Calculated properties

When NaAsTe2 (C2/c) is calculated with r²SCAN, the optical dielectric constant calculated with r2SCAN is 11.58. When Sr2ZnMoO6 (P21/c) is calculated with r²SCAN, the optical dielectric constant calculated with r2SCAN is 4.83. When CdAl4As4S (R3m) is calculated with r²SCAN, the optical dielectric constant calculated with r2SCAN is 7.67. We ran r²SCAN on RbZnScTe3 (Cmcm) and found that its optical dielectric constant calculated with r2SCAN is 7.14. We ran r²SCAN on Cu2MgSiSe2S2 (C2) and found that its optical dielectric constant calculated with r2SCAN is 6.61. When ZnC5PO3NH6Cl2 (P21/c) is calculated with r²SCAN, the optical dielectric constant calculated with r2SCAN is 2.65. We ran r²SCAN on Ag4As2O5 (Pnna) and found that its optical dielectric constant calculated with r2SCAN is 5.19. When Ag3AsSe3 (R3c) is calculated with r²SCAN, the optical dielectric constant calculated with r2SCAN is 8.95. We ran r²SCAN on Sr2BN2Br (R-3m) and found that its optical dielectric constant calculated with r2SCAN is 3.37. When Al2Te2Se (Imm2) is calculated with r²SCAN, the optical dielectric constant calculated with r2SCAN is 6.25. We ran r²SCAN on Ga2Si2O7 (C2/c) and found that its optical dielectric constant calculated with r2SCAN is 2.99. We ran r²SCAN on calcium monoaluminate (P21/m) and found that its optical dielectric constant calculated with r2SCAN is 3.08.